DFT results

compound; case; theory; remark; result
Sr,Nb co-doped antipolar orthorhombic Pbca HfO2 with 6.25% Sr and 12.5% Nb on the cation sites; zero stress, one Hf26Nb4Sr2O64 special quasirandom structure (SQS); r2SCAN; not checked against measurements; ΔE relative to the polar Pca2_1 phase -11.5 meV per formula unit
freestanding (0001)-oriented film of wurtzite ZnO (P63mc, 7 cation layers thick); 2×2 cell, 2 OH⁻ on the positive face and 2 H⁺ on the negative face, 1 Ca substituting Zn per 36 Å² cell, dopants in the outermost cation layer of the negative face; r2SCAN+rVV10; not checked against measurements; "average bond-vector change from doping in cation layer 1, counting from the positively polarized face 0.00 angstrom; average bond-vector change from doping in cation layer 2, counting from the positively polarized face 0.00 angstrom; average bond-vector change from doping in cation layer 3, counting from the positively polarized face 0.00 angstrom; average bond-vector change from doping in cation layer 4, counting from the positively polarized face 0.01 angstrom; average bond-vector change from doping in cation layer 5, counting from the positively polarized face 0.02 angstrom; average bond-vector change from doping in cation layer 6, counting from the positively polarized face 0.03 angstrom"